compound  space group  system  theory  remark  result
Ge(100)-(2×1) with one OH and one H coadsorbed on each dimer in a non-alternating arrangement along the row  -  Al atom (in C4H10AlO; bonded to O and C, and to 2 O of the surface) of the adsorbed product of the step O-H* + AlMe2(OiPr) → O-AlMe(OiPr)* + CH4, θ = 0.78 nm⁻²  r2SCAN on r2SCAN+rVV10 geometries  the product may have lower forms  Bader charge of Al (ground state) 2.42 e; Bader charge of Al (with the core hole, counting its charge) 2.75 e; adsorbate's gain of Bader electrons with the core hole (which overstates the charge transfer) 0.27
AlN  -  Nᵢ–Ga_Al complex, q = +3  DFT-r2SCAN  -  Bader charge of Al (one atom 3.0 Å from the defect's centre) 2.38 e; Bader charge of Al (one atom 3.1 Å from the defect's centre) 2.41 e; Bader charge of N (one atom 3.2 Å from the defect's centre) -2.35 e; Bader charge of Al (one atom 3.3 Å from the defect's centre) 2.41 e; Bader charge of Al (mean over 2 atoms 3.6 Å from the defect's centre) 2.42 e; Bader charge of N (one atom 3.7 Å from the defect's centre) -2.32 e
clean amorphous Al₂O₃ surface  -  surface Al atom (bonded to 4 O, and to Cl of the adsorbate; 1.0 Å below the adsorbate-free surface's top heavy atom) beside intact adsorbed TiCl4, θ = 0.90 nm⁻²  r2SCAN on r2SCAN+rVV10 geometries  one small patch, and a learned potential made the glass; at best metastable, as a reacted form is lower  Bader charge of Al (ground state) 2.48 e; Bader charge of Al (with the core hole, counting its charge) 2.85 e
clean Al(111)  -  surface Al atom (bonded to 9 Al, and to O of the adsorbate; 0.1 Å above the adsorbate-free surface's top heavy atom; one of 2 alike) beside reacted CO2 (split into O (on Al) and CO (on Al)), θ = 0.91 nm⁻²  r2SCAN on r2SCAN+rVV10 geometries  other products may be lower  Bader charge of Al (ground state) 0.69 e; Bader charge of Al (with the core hole, counting its charge) -0.51 e
Ni₂Si  Pnma  aluminum diffusion via vacancies, Ni sublattice, paired with V_Ni, lattice parameters b < a < c  DFT-r2SCAN  -  Bader charge of Al (at the transition state) 2.22 e; magnetic moment of Al (at the transition state) 0 μB; relaxation volume (at the transition state) 3.2 Å³; shortest Al-Ni distance (at the transition state) 2.39 Å; shortest Al-Si distance (at the transition state) 2.51 Å
rhombohedral LaAlO₃  R3̄c  N_O–F_O complex, charge 0, atom: Al with 4 O at 1.83 to 1.90 Å, 1 N at 1.88 Å and 1 F at 2.08 Å, 1.9 Å from the defect  DFT-r2SCAN  -  Bader charge of Al (ground state) 2.50 e; change in the Bader charge of Al (from the perfect crystal) -0.02 e
HfB2  P6/mmm  Al on Hf's site  DFT-r2SCAN  -  Bader charge of Al 2.34 e; magnetic moment of Al 0 μB; relaxation volume -3.7 Å³; shortest Al-B distance 2.48 Å; shortest Al-Hf distance 3.11 Å
CdSe  P6₃mc  substitutional Al solute on the Cd site at the (0001) deformation fault (I2), q = +1  r2SCAN (VASP)  -  Bader charge of Al (on the site nearest the fault plane) 2.2 e; shortest Al-Se distance (on the site nearest the fault plane) 2.427 Å; displacement of Al off its site (on the site nearest the fault plane) 0.01 Å; Bader charge of Al (far from the fault) 2.2 e; shortest Al-Se distance (far from the fault) 2.431 Å; displacement of Al off its site (far from the fault) 0.00 Å
bare RuAl(110) surface  -  surface Al atom (bonded to 6 Ru and 3 Al, and to Ru of the adsorbate; 0.2 Å below the adsorbate-free surface's top heavy atom; one of 2 alike) beside intact adsorbed (benzene)(1,3-cyclohexadiene)ruthenium, θ = 1.00 nm⁻²  r2SCAN on r2SCAN+rVV10 geometries  partly dissociated, with a bond stretched by over 18%; at best metastable, as a reacted form is lower  Bader charge of Al (ground state) 1.91 e; Bader charge of Al (with the core hole, counting its charge) 0.51 e; range of the initial-state Al 2p3/2 shifts over the like atoms (highest less lowest) 0.20 eV
monoclinic Ga₂O₃  -  Ti_Ga–Al_Ga complex, charge +1, on the Ga site with 6 O at 1.94 to 2.07 Å, atom: Al with 6 O at 1.87 to 2.01 Å, part of the defect  DFT-r2SCAN  -  Bader charge of Al (ground state) 2.53 e
4H-SiC  P63mc  Al on C's site, 4H polytype, charge -1, on the C site with 4 Si at 1.89 Å, atom: Al with 4 Si at 2.17 to 2.18 Å, part of the defect  DFT-r2SCAN  metastable, as the same atoms form a lower defect  Bader charge of Al (ground state) 1.90 e
HfO₂ (amorphous) contacted on both sides by Ti₃AlC(001)  -  Al atom (bonded to 1 H at 1.78 Å, 1 O at 1.97 Å and 4 Ti at 2.74 to 2.88 Å; bonded to the added H; in the electrode's outer plane) at interstitial H (0.9 Å outside the electrode's outer plane) in a stack  DFT-r2SCAN  one small model of the interface; the stack's own moments are left out  Bader charge of Al (ground state) 0.10 e